First-principles data

third transition state for Si–N bond cleavage in Si(CH3)(NH2)2-NHSiH3 (SiCN cluster model) by HF in water, 3 further explicit waters, etchant at 1 mol/L, associative path; at this point: 2 H transfers | ωB97M-V/SMD//B3LYP-D4 | Wiberg bond index of the Si–N bond to the leaving group: 0.78 | IAO net charge q(Si) of the central atom: 1.68 e | net atomic charge of the leaving N from IAO population analysis: -1.17 e
Cl at the coincidence interface of Ir(111) with two sheets of graphene, most stable site, one solute atom per 0.83 nm², matched at 13:16 surface cells, rotated by 13.9°, graphene strained by -0.5% and -0.5% | r2SCAN+rVV10 (remark: an idealized interface, with no sites tried inside the graphene) | closest Cl-Ir separation at the solute atom: 2.28 Å | closest Cl-C separation at the solute atom: 2.64 Å | Bader charge on the Cl solute atom: -0.35 e | magnetic moment of the Cl solute (Hirshfeld): 0.00 μ_B | Voronoi polyhedral volume of the Cl solute atom: 16.6 Å^3
gaseous SiCl2(NCO)⁺, singlet, cation of: dichloro(isocyanato)silicon | ωB97X-D3(BJ) | net atomic charge of silicon in the Hirshfeld scheme: 0.70 e | Hirshfeld partial charge on each chlorine atom: 0.11 e | Hirshfeld charge on the isocyanato ligand: 0.07 e
electron-attachment-induced NH2 loss from gas-phase TaO(NH2)2 giving TaO(NH2)⁻ | B2GP-PLYP-D3(BJ)//ωB97X-D3(BJ) (remark: not checked against measurements) | thermochemical threshold Eth(0 K): 3.67 eV
the reaction SiHCH3* → CH3* + SiH* on Si-terminated C49-TiSi2(021) (axes a < c < b) | RPBE//rev-vdW-DF2 | barrier height from the adsorbed reactant to the transition state: 1.22 eV
ZnInGaO4 in #160, Fe_In defect, modeled as ordered, net defect charge +2 e, 2S = 3, defects at 1 × 10²⁶ m⁻³, scattering by free carriers omitted | HSE06 (partly with r2SCAN force constants) + T-matrix and Boltzmann transport (remark: the same calculation in r2SCAN missed its lab check on dopants that give free carriers; the defect's scattering is probably a little low; leaves out scattering by the defect's spin or reorientation; the change in the bonds probably reaches beyond the atoms calculated; the real, disordered material conducts heat much less well) | κL (⊥ c, 300 K): 22.6 W m⁻¹ K⁻¹ | lattice thermal conductivity along the c axis at 300 K: 16.9 W m⁻¹ K⁻¹
perovskite SrTiO3 with 4 Ca for Sr in 8 formula units, one quasi-random cell, (001) film clamped to the lattice of SrMoO3, space group Pm, pseudocubic axes a ≤ b | GGA-PBEsol (remark: not checked against measurements; the perovskite cell's tilts and polarity may come from its cation order; for one orientation of the dopants) | average bond angle at anions shared by neighboring octahedra: 159.3 degrees
H⁻ + GaBr⁺ ion-pair channel of gas-phase GaHBr under electron impact | CCSD(T)//ωB97X-D3(BJ) (remark: not checked against measurements) | thermochemical threshold Eth(0 K): 9.87 eV
surface site with coordination number 5 on α-AlF3(01-12), reaction Al* + 3 F* + 2 NH3(g) → Al vacancy + AlF3(NH3)2(g) at a top Al atom (originally bonded to 5 F), A = 1.92 nm² per surface cell | RPBE//r2SCAN+rVV10 (remark: not checked against measurements) | overall energy of reaction per atom etched: 1.12 eV
4H-SiC, H_i-N_i, 4H polytype, charge +1, spin 1/2, about Cs symmetry, nucleus: N with 1 C at 1.35 Å and 2 Si at 1.75 to 1.77 Å, part of the defect and with the most spin | DD-PBE0 on HSE06 geometries | isotropic ¹⁴N hfcc: 14.9 MHz | ¹⁴N dipolar HFCC A_dip (A∥ = A_iso + 2A_dip): 23.5 MHz | ¹⁴N NQCC: -1.21 MHz | Voronoi atomic spin population ρ: 0.436 electrons
clean Si(001)-2×1 with a single Ge atom immediately beneath the site, reaction SiH3CH3(g) → SiH2CH3* + H* (dissociative adsorption) at the two atoms of one dimer (bare Si and bare Si), lateral cell area of 2.36 nm² | RPBE//r2SCAN+rVV10 (remark: not checked against measurements) | binding energy before reaction (negative if bound): 0.07 eV | E_rxn (product vs. separated reactants): -1.67 eV
single Ru adatom on Cu(100) with 0.25 ML Au substituted into the top layer | r2SCAN+rVV10 (remark: not checked against measurements; the adatom is metastable, as it's lower once it enters or rearranges the surface; the added element's arrangement is assumed) | lowest-barrier direction's hop activation energy: 0.596 eV | exchange-mechanism migration barrier of the adatom at the surface: 0.466 eV
one Ga atom on a free-standing octahedral (1T) HfS2 monolayer missing one S atom from its upper face, adsorption site on approach from below | r2SCAN+rVV10 | Bader charge on the Ga atom: 0.68 e | Hirshfeld-partitioned spin magnetization on Ga: 0.00 μ_B | total magnetisation: 1 μ_B | nearest-neighbor Ga–S distance: 2.68 Å
fluorine incorporated in place of oxygen in an amorphous In-Ga-O network (In-to-Ga ratio of 1 to 2), charge state +1, F⁻ ion bound to Ga (1.98 Å) and Ga (2.00 Å) | r²SCAN (remark: a learned potential made the glass) | maximum harmonic wavenumber ν̃_max of the defect atoms, host held fixed: 358 cm-1 | Bader charge on that F atom: -0.79 e
single gas-phase pair of neutral V and Sb atoms, lowest state found, referenced to the free atoms | scalar-relativistic Hartree-Fock (remark: not checked against measurements) | E_int at R = 0.6 Å: 1069.4 eV | E_int at R = 0.7 Å: 621.3 eV | E_int at R = 0.8 Å: 387.9 eV | E_int at R = 0.9 Å: 255.8 eV | E_int at R = 1 Å: 173.9 eV | E_int at R = 1.1 Å: 117.7 eV
interstitial H near the interface of amorphous Al2O3 on β-Ga2O3(-201), 0.0 Å into the β-Ga2O3 from interface 2, bonded to 1 O at charge +1, bonded to 1 Ga at charge -1 | HSE (remark: one site in one model; a metastable level; the H stays a proton, with its electrons on the stack's own atoms; its depth differs with its charge; this method missed its lab check) | (0/-1) trap energy level above the β-Ga2O3 valence band (ET − EV): 2.96 eV | transition level below conduction band of β-Ga2O3 (0/-1): 1.24 eV | Fermi level above the amorphous Al2O3 VBM at which charge states 0 and -1 have equal formation energy: 2.25 eV | (0/-1) charge transition level below the CBM of amorphous Al2O3: 3.19 eV
In solute atom at the Σ9 (114) symmetric tilt grain boundary about the [1-10] axis in body-centred cubic Mo, Mo-site substitution, d = 1.9 Å from the GB plane, GB area per solute 0.84 nm² | r²SCAN (remark: this method missed its lab check) | solute segregation energy, referenced to a substitutional site in bulk Mo (negative values favour segregation): -0.50 eV
the reaction Si2H6* → 2 SiH3* on Rh(111) precovered with 6.0 Cl per nm², 1.01 nm² cell | optB88-vdW//rev-vdW-DF2 (remark: the same calculation in rev-vdW-DF2 missed its lab check on clean surfaces' barriers; a bond is so stretched that an adsorbate may be little more than its pieces; an adsorbed state may be short-lived; the path may rise further; only an estimate, as no saddle converged; further bonds break past the saddle) | reverse activation barrier from the separately adsorbed products: 2.86 eV
SiH2Cl2 adsorbed on Si-terminated CoSi2(111) precovered with 6.3 CH2CHCH2 per nm², 1.12 nm² cell | rev-vdW-DF2 (remark: this method missed its lab check on clean surfaces; the surface itself rearranges; the search may have missed a lower arrangement of the layer) | adsorption energy ΔE_ads (exothermic negative): -0.42 eV | change in adsorption energy relative to the clean surface (positive = weaker binding): -0.07 eV
gaseous Ni(PF3)2, name: bis(trifluorophosphine)nickel | r2SCAN-D4//ωB97X-D3(BJ) (remark: not checked against measurements; the double hybrid and the other functionals disagree) | vertical ionization energy: 8.50 eV | first adiabatic ionization energy: 7.85 eV | adiabatic electron affinity: 1.18 eV | vertical photodetachment energy of the anion: 1.37 eV
wurtzite AlN co-doped with 12.5% Mg and 12.5% Hf on the cation sublattice, with the dopants forming complete columns along the c axis, no applied stress or strain, modeled with an Al36Mg6Hf6N48 cell | GGA-PBEsol (remark: not checked against measurements) | a lattice parameter: 3.215 Å | cell parameter c: 4.993 Å
MgCl2 (10-14) surface, reaction Mg* + Cl* + H2(g) → MgH* + HCl(g) at a top Mg atom (originally bonded to 5 Cl), A = 1.56 nm² per surface cell | r2SCAN+rVV10 (remark: not checked against measurements) | reaction energy of ligand uptake: 2.29 eV
gaseous NBr2, name: nitrogen dibromide | ωB97M-V//ωB97X-D3(BJ) | contribution of nitrogen 2p atomic orbitals to the molecular orbital that loses an electron on vertical ionization: 54 % | contribution of bromine 4p atomic orbitals to the molecular orbital that loses an electron on vertical ionization: 45 % | RMS radius of the vertically ionized orbital: 1.6 Å
Si–H bond breaking by F⁻ attack on Si(GeH3)(SiH3)2-H in water (cluster model for SiGe), 1 M etchant, 3 more waters treated explicitly, associative channel | r2SCAN-D4/SMD//B3LYP-D4 (remark: this method missed its lab check) | relative Gibbs energy of the pre-reactive complex (25 °C, separated reactants as zero): 34.5 kJ/mol | activation free energy from the separated reactants to the first transition state (Si–F bond formation) at 25 °C: 58.3 kJ/mol | Gibbs free energy change for forming the intermediate adduct from the separated reactants at 25 °C: 49.2 kJ/mol | G_rel of the second TS (Si–H bond rupture with H transfer, 25 °C, zero at the isolated reactants): 114.8 kJ/mol | product-complex free energy at 25 °C, referenced to the free reactants: -8.6 kJ/mol
gaseous TaHCl2, name: dichlorohydridotantalum | ωB97X-D3(BJ) | distance between Ta and H: 1.760 Å | center–ligand internuclear distance R(Ta–Cl): 2.280 Å | ∠Cl–Ta–Cl: 140 degrees | Cl–Ta–H valence angle: 110 degrees
single interstitial Al atom in a-SiBCN:H with 8% H, for q = +3, averaged over cells with only the lowest-energy site of each counted | r²SCAN (remark: the glass is a bond-switching model; the guest binds to a flaw of the glass in some cells) | Bader charge on the Al atom: 2.50 e | total magnetisation: 0 μ_B
CH2CHOH adsorbed on Ru(0001) | rev-vdW-DF2 | intramolecular O–H bond length of the adsorbed species: 0.98 Å
c-Si, Mn_Si defect, M_tot = 2 μ_B at q = +1, M_tot = 3 μ_B at q = 0 | r²SCAN (remark: may be a broken-symmetry spin state; other motions may carry the capture; such barriers missed their lab check, and real ones can be far lower) | Marcus barrier height for electron trapping at the defect with charge +1: 1.32 eV
beta-Si3N4, V_N defect, N site with 3 Si ligands, mean bond length 1.74 Å, net spin moment 0 μB when the charge is -1 and 1 μB when it is -2, metastable geometry at charge -2 | HISS + one-dimensional multiphonon theory with HSE06 coupling (remark: from an extrapolated curve; such values missed their lab check badly, and real capture can be far faster) | σn(T = 300 K) for direct multiphonon capture of an electron at a defect of charge -1: 7.1e-19 cm²
Ruddlesden-Popper phase Sr2TiO4, (001) layer, +0.5% equibiaxial strain, I4/mmm monodomain, Ruddlesden-Popper aristotype axes a ≤ b, constant-strain conditions at 0 K | DFT-LDA (remark: the same calculation in r2SCAN+rVV10 missed its lab check) | secant permittivity along the film normal between ±1 MV/cm: 18.0 | out-of-plane induced polarization at 1 MV/cm: 1.51 μC/cm² | energy-storage density W at 1 MV/cm normal to the film: 0.75 J/cm³
single gas-phase pair of neutral Ar and Ta atoms, lowest state found, referenced to the free atoms | scalar-relativistic MP2 (remark: not checked against measurements; lacks spin-orbit coupling, which matters here) | E_int at R = 1.6 Å: 12.92 eV | E_int at R = 1.8 Å: 5.923 eV | E_int at R = 2 Å: 2.631 eV | E_int at R = 2.2 Å: 1.219 eV | E_int at R = 2.4 Å: 0.635 eV | E_int at R = 2.6 Å: 0.373 eV
amorphous InGaZnO_x (In/Ga/Zn molar ratio 1/3/6), Zn atom (bonded to 4 O at 1.95 to 2.01 Å), pristine structure from quench run 1 | r²SCAN (remark: such values missed their lab check; a learned potential made the glass) | ⁶⁷Zn NQCC (C_Q): 14.9 MHz | EFG asymmetry parameter η: 0.77